Simulation summary

With PBE0-D3(BJ)//ωB97X-D3(BJ), we obtain for the reaction of SiCl(NH₂)₃ with NH₃ to form Si(NH₂)₄ and HCl in the gas phase a reaction enthalpy at 298 K of 44.3 kJ/mol.